compound, system, functional, remark, "reaction energy E_rxn, non-interacting separate adsorbates [eV]"
the reaction Pt(acac)* → Pt* + acac* on Si-terminated PtSi(011) (axes b < a < c), acac: acetylacetonate, RPBE//rev-vdW-DF2, this method puts whole depositions too far uphill, 0.25